First-principles data

[SCAN] HgPb3S2Se2 in Pmm2 (remark: doubtful: it includes the strain energy of another functional's geometry): formation energy from the elements = -0.4 eV atom⁻¹
[r²SCAN+rVV10] trigonal Hf2Zr2P in P-3m1: formation energy from the elements = -0.5 eV atom⁻¹